crystal  system  method  remark  quadrupole coupling C_Q of ¹⁷O [MHz]
a-InGaZnO4 (cooling rate 270 K/ps)  O atom (bonded to 4 Zn at 1.92 to 2.21 Å), undefected host, quenched structure no. 2  HSE06 on r2SCAN geometries  such values missed their lab check; a learned potential made the glass  -2.93